First-principles data

amorphous SiOCN with 11% H (modelled as Si40O40N18C10H14), reaction Si-C + H2 → Si-H + H-C of one molecule with one Si-C bond, at one 1.84 Å bond picked as typical, with the attacked Si bonded to 1 O, 2 N and 1 C, and the leaving C to 2 H and 2 Si at angles of 106°, 113° and 114° to the bond; r²SCAN+rVV10 (remark: the glass is a bond-switching model; other bonds change too); zero-point energy correction to the transition-state energy relative to the free gas and the empty glass 0.19 eV
organosilicate glass (SiCOH) with CH3/Si = 2/3 (Si$_{27}$C$_{18}$O$_{45}$H$_{54}$ model), reaction Si-O + H2S → Si-SH + H-O of one molecule with one Si-O bond, at one 1.63 Å bond picked as typical, with the attacked Si bonded to 3 O and 1 C, and the leaving O to 2 Si at an angle of 148° to the bond; r²SCAN+rVV10 (remark: the glass is a bond-switching model; rough, as the saddle's unstable mode wasn't resolved); zero-point energy correction to the transition-state energy relative to the free gas and the empty glass 0.07 eV
hydrogenated amorphous silicon carbon nitride (SiCN:H) with 39 at.% H (model composition Si$_{36}$N$_{22}$C$_{28}$H$_{54}$), reaction Si-CH3 + HBr → Si-Br + CH4 of one molecule with one Si-CH3 bond, at one 1.87 Å bond picked as typical, with the attacked Si bonded to 1 H and 3 C, and the leaving C to 3 H and 1 Si at angles of 105°, 113° and 114° to the bond; r²SCAN+rVV10 (remark: the glass is a bond-switching model; a higher saddle may lie on the way); zero-point energy correction to the transition-state energy relative to the free gas and the empty glass 0.02 eV
β-phase Si$_{3}$N$_{4}$ (0001) surface functionalized with NH$_{2}$ at 6.0 groups/nm² and NH at 6.0 groups/nm², etch step (*N)2SiF2 + HF(g) + MeOH(g) → (*N)SiF3 + *NH + CH3OH(g) (HF breaking the Si-N back bond, with MeOH as the proton's relay; once the site has reacted with 1 HF; the site also has a dative bond to *NH2), 1.50 nm² cell; r²SCAN+rVV10; transition-state ZPVE relative to that of the separated reactants 0.15 eV; ΔZPE of reaction (isolated reactants to isolated products) 0.15 eV
P-doped amorphous SiO2 (PSG) with eight Si atoms for every P atom (simulation cell Si$_{32}$P$_{4}$O$_{74}$), reaction Si-O + HCl → Si-Cl + H-O of one molecule with one Si-O bond, at one 1.63 Å bond picked for a low transition state, with the attacked Si bonded to 4 O, and the leaving O to 2 Si at an angle of 127° to the bond; r²SCAN+rVV10 (remark: the glass is a bond-switching model; rough, as the saddle's unstable mode wasn't resolved); zero-point energy correction to the transition-state energy relative to the free gas and the empty glass 0.05 eV
borophosphosilicate glass with three B and two P to 14 Si (modelled as Si28B6P4O75), reaction Si-O + HF → Si-F + H-O of one molecule with one Si-O bond, at one 1.63 Å bond picked for a low transition state, with the attacked Si bonded to 4 O, and the leaving O to 2 Si at an angle of 126° to the bond; r²SCAN+rVV10 (remark: the glass is a bond-switching model; the highest of 2 saddles); zero-point energy correction to the transition-state energy relative to the free gas and the empty glass -0.01 eV